| compound | space group | system | method | remark | result | experiment |
|---|---|---|---|---|---|---|
| ZnSe (zinc monoselenide) | - | (11-20) film, about 8 Å thick, with Te for the outermost Se | DFT-LDA | - | electron affinity 3.57 eV | - |
| Li2 Si1 | R-3m, no. 166 | - | RPBE | - | density of states within about 0.4 eV of the Fermi level 0.201 states/eV per atom | - |
| C2 Hf1 Si1 | P3m1, no. 156 | N replacing C (N_C) (next to 1 Si), 1 in 16 | DFT (r2SCAN) | - | lattice constant a 3.310 Å; lattice constant c 10.95 Å; mean distance from the doped site to its nearest neighbour 1.795 Å; change in volume per atom -0.778 % | - |
| Al1 Pd1 | - | (110) film, about 9 Å thick | DFT (PBEsol) | - | lattice constant a 3.044 Å; lattice constant b 4.305 Å; mean distance to the nearest neighbour 2.573 Å; height between the outermost atoms 6.513 Å | - |
| Co3 Ir2 | Immm, no. 71 | - | DFT (r2SCAN) | - | density of states within about 0.2 eV of the Fermi level 1.089 states/eV per atom; spin polarisation near the Fermi level -34.84 %; largest spin moment on one atom 1.992 μB | - |
| Al1 In1 O3 | R32, no. 155 | - | DFT (PBE) | - | volume 10.9 Å³ per atom | - |
| C14 YOs2 | P63/mmc | (10-10) surface, 9.1 Å film | DFT (PBEsol) | - | density of states within about 0.2 eV of the Fermi level 1.273 states/eV per atom | - |
| fluorite-type nickel disilicide(111) surface | - | 6.2 Å film | DFT (PBE) | - | work function 4.48 eV | NiSi2 (Fm-3m): work function = 5.03 eV |
| hcp palladium(0001) surface | - | 13.9 Å film | DFT (PBE) | - | mean distance to the nearest neighbour 2.768 Å; distance between the film's outermost nuclei 11.55 Å; shortest distance between two atoms 2.768 Å | - |
| ordered GaTe0.5Se0.5 | R3m, no. 160 | sheet, 1 layer | PBEsol+D3 | - | cleavage energy 0.38 J/m² | - |
| Ge1 Hf1 N4 O2 Si2 | P1, no. 1 | - | DFT (r2SCAN) | doubtful: it includes the strain energy of another functional's geometry | energy of mixing from GeSiN2O and HfSiN2O in the Cm structure 28.15 meV/atom | - |
| ordered Ga0.5Al0.5N(11-20) surface | P3m1, no. 156 | 9.4 Å film | DFT (PBEsol) | - | ionization energy 5.87 eV | - |
| MgCu2-type ZrZn2 | - | neutral Zn-on-Zr antisite (Zn_Zr), 24-atom cell | DFT (r2SCAN) | - | density of states within about 0.4 eV of the Fermi level 0.728 states/eV per atom | - |
| Ba1 Hf1 O6 Sr1 Zr1 | F-43m, no. 216 | - | DFT (r2SCAN) | - | formation energy -3.68 eV per atom | - |
| Hf1 N3 Ti2 | P-3m1, no. 164 | - | DFT (PBE) | doubtful: it includes the strain energy of another functional's geometry | formation energy -1.94 eV per atom | - |
| tetragonal zirconium(IV) oxide | - | neutral Zr vacancy defect (v_Zr), 24-atom cell | DFT (r2SCAN) | - | mean outward shift of the defect site's first shell of neighbours 0.021 Å; largest shift of a host atom 0.291 Å | - |
| Re1 W3 | Immm, no. 71 | - | DFT (r2SCAN) | - | formation energy 0.03 eV per atom | - |
| Al3 As6 B2 Ga1 | P31m, no. 157 | - | SevenNet-0 (machine-learned potential) | - | shear modulus (Hill average) 31.58 GPa; Young's modulus (Hill average) 82.90 GPa; highest zone-centre vibration of the computed cell 558.7 cm⁻¹; energy of mixing from GaAlAs2 and BAlAs2 in the P3m1 structure 6.698 meV/atom | - |
| AlGa7As4Sb4 | Pm | - | AM05 | - | theoretical band gap 0.00 eV | - |
| ordered Mg0.75Zn0.25O(100) surface | I4/mmm, no. 139 | 8.5 Å film | rigid-ion Morse (force field) | - | surface energy 1.08 J/m² | - |
| Ag1 Au1 S1 | Cmcm, no. 63 | - | PET-OMat-S+D3(BJ) (machine-learned potential) | - | formation energy 0.01 eV per atom | - |
| Ir1 Ru1 Si4 | R-3m, no. 166 | - | DFT (PBE) | - | density of states within about 0.2 eV of the Fermi level 0.545 states/eV per atom | - |
| Au1 Pd1 Sn2(10-10) surface | P-3m1, no. 164 | 10.8 Å film | DFT (PBE) | doubtful | density of states within about 0.2 eV of the Fermi level 0.508 states/eV per atom | - |
| Zr2CO | R-3m | (10-10) surface, 4.7 Å film | DFT (PBE) | - | surface energy 2.34 J/m² | - |
| B1 C2 Sc2 | - | (110) film, about 9 Å thick, with Be for the outermost Sc | DFT (PBE) | - | work function 5.50 eV | - |
| Pb2SnSe2Te | I4/mmm | (110) surface, 9.2 Å film | DFT-LDA | - | surface energy 0.36 J/m² | - |
| TaNbO5 | Cm | - | hybrid DFT (HSE06) | - | theoretical smallest direct gap 4.259 eV | - |
| hcp Zn | P63/mmc | (10-10) surface, 11.3 Å film | DFT-LDA | doubtful | density of states within about 0.4 eV of the Fermi level 0.253 states/eV per atom | - |
| MnP-type palladium monogermanide(010) surface | Pnma, no. 62 | 3.6 Å film | DFT (r2SCAN) | doubtful: it includes the strain energy of another functional's geometry | surface energy 0.99 J/m² | - |
| ordered PbS0.25Se0.75 | R-3m, no. 166 | Sb replacing Se (Sb_Se) (site 1 of 2), 1 in 12 | DFT (PBEsol) | - | substitution energy 1.79 eV | - |
| Mg2ZnO3 | P2/m | Li substituting for Zn, 1 in 8 | DFT (PBEsol) | - | substitution energy 0.07 eV | - |
| Hf4 N3 | R3m, no. 160 | B replacing N (B_N) (site 1 of 3), 16.7% B | DFT (PBEsol) | doubtful: the average over energy may be far from the value at the Fermi level itself, and can even change the other way | density of states within about 0.4 eV of the Fermi level 0.517 states/eV per atom | - |